monoclinic Fe₂SiGe (P2₁, #4) by PET-OMat-S (machine-learned potential) -> formation energy -0.27 eV/atom
orthorhombic V₂Fe₃Sn₃ (Pmmm, #47) by r2SCAN (remark: doubtful: it includes the strain energy of another functional's geometry) -> formation energy 0.21 eV/atom
1T-NbSe₂ by r2SCAN+D3(BJ) -> formation energy -0.96 eV/atom
PbHg3SSe3 (P3m1) by LDA (remark: doubtful: it includes the strain energy of another functional's geometry) -> formation energy -0.20 eV/atom
Pb2SnSi3C6 (P1) by r2SCAN+rVV10+SOC -> formation energy 0.81 eV/atom
trigonal RaMgSbH (P3m1, #156) by HSE06 -> formation energy -0.79 eV/atom
tetragonal Sr₂Cu₂CdO₂Se₂ (I4/mmm, #139) by HSE06 (remark: doubtful: it includes the strain energy of another functional's geometry) -> formation energy -1.42 eV/atom
cubic NpPt₂ (Fd3̄m, #227) by LDA -> formation energy -0.39 eV/atom
tetragonal V₇Si (I4/mmm, #139) by LAK -> formation energy -0.19 eV/atom
orthorhombic HfZr₄In (Cmmm, #65) by HSE06 -> formation energy -0.12 eV/atom
monoclinic La₆Bi₃PSe₂ (C2/m, #12) by HSE06 -> formation energy -1.68 eV/atom
triclinic Ba₈Cd₃Cu₃Zn₂ (P1, #1) by r2SCAN+D3(BJ)-ATM -> formation energy -0.12 eV/atom
tetragonal NiO₂ (I4₁/amd, #141) by LDA -> formation energy -0.80 eV/atom
TaMnNi2 (P4/mmm) by r2SCAN -> formation energy -0.20 eV/atom
RuCoGe2Si2 (R-3m) by r2SCAN -> formation energy -0.16 eV/atom
trigonal Sn₂MoSe₂Te₄ (P3m1, #156) by r2SCAN+rVV10 -> formation energy -0.08 eV/atom